Simulation summary

compound	symmetry	functional	formation energy from the elements [eV per atom]
Pd3Ag3Sn2	P-6m2	SevenNet-l3i5 (machine-learned potential)	-0.26